AlIn3P4 (P-43m, cubic); r2SCAN; single-axis r.m.s. amplitude of vibration of Al at 0 K 5.2 pm; single-axis r.m.s. amplitude of vibration of Al at room temperature 9.0 pm; single-axis r.m.s. amplitude of vibration of P at 0 K 4.9 pm; single-axis r.m.s. amplitude of vibration of P at room temperature 8.7 pm; single-axis r.m.s. amplitude of vibration of In at 0 K 4.0 pm; single-axis r.m.s. amplitude of vibration of In at room temperature 9.3 pm
CuMgCoF6 (C2/c); r2SCAN+U (remark: without LO-TO splitting); highest optical phonon frequency at Γ 542 cm-1
Cd3MgTe4 (I-42m, tetragonal); r2SCAN; Fröhlich-model mass m* of valence-band holes 0.66 m₀; electron Fröhlich mass 0.13 m₀
Cu2K2GeS4 (P2/c, monoclinic); r2SCAN; root-mean-square displacement of K along one axis at 0 K 0.068 Å; root-mean-square displacement of Cu along one axis at 0 K 0.059 Å; root-mean-square displacement of Ge along one axis at 0 K 0.043 Å; root-mean-square displacement of S along one axis at 0 K 0.055 Å
magnesite (MgCO3), electron transport; r2SCAN with spin–orbit coupling; Seebeck coefficient at room temperature and a carrier concentration of 1e+18 cm⁻³ -581 μV K⁻¹; Seebeck coefficient at room temperature and a carrier concentration of 1e+19 cm⁻³ -383 μV K⁻¹; Seebeck coefficient at room temperature and a carrier concentration of 1e+20 cm⁻³ -194 μV K⁻¹; Seebeck coefficient at room temperature and a carrier concentration of 1e+21 cm⁻³ -61 μV K⁻¹
Zn3MgO4 (Pmn21, orthorhombic), holes in the valence band; HSE06 with spin–orbit coupling; Seebeck coefficient at 900 K and a carrier concentration of 1e+18 cm⁻³ 829 μV K⁻¹; Seebeck coefficient at 900 K and a carrier concentration of 1e+19 cm⁻³ 630 μV K⁻¹; Seebeck coefficient at 900 K and a carrier concentration of 1e+20 cm⁻³ 432 μV K⁻¹; Seebeck coefficient at 900 K and a carrier concentration of 1e+21 cm⁻³ 238 μV K⁻¹
Cu3Au-type Ir3Ti; r2SCAN; intrinsic resistivity at 300 K 13.0 micro-ohm cm
β-BeI2; r2SCAN+rVV10; mean Be on-site force constant 96 N/m; mean I on-site force constant 79 N/m
SrPF7 (P-1, triclinic), holes in the valence band; HSE06 with spin–orbit coupling; Seebeck coefficient at 900 K and a carrier concentration of 1e+18 cm⁻³ 780 μV K⁻¹; Seebeck coefficient at 900 K and a carrier concentration of 1e+19 cm⁻³ 582 μV K⁻¹; Seebeck coefficient at 900 K and a carrier concentration of 1e+20 cm⁻³ 383 μV K⁻¹; Seebeck coefficient at 900 K and a carrier concentration of 1e+21 cm⁻³ 186 μV K⁻¹
CaBi4S7 (Cm); r2SCAN+rVV10; E above hull 24 meV per atom; atomization energy per atom 3.60 eV/atom; crystal density 5.94 g/cm^3; formation energy with SOC -0.660 eV/atom
CdSe (P63mc, hexagonal), electron transport; HSE06 with spin–orbit coupling; Seebeck coefficient at 600 K and a carrier concentration of 1e+18 cm⁻³ -309 μV K⁻¹; Seebeck coefficient at 600 K and a carrier concentration of 1e+19 cm⁻³ -135 μV K⁻¹
W3Se2S4 (P3m1, trigonal); r2SCAN and r2SCAN+rVV10; refractive index for light polarized perpendicular to the c axis 3.656; refractive index for light polarized along the c axis 2.251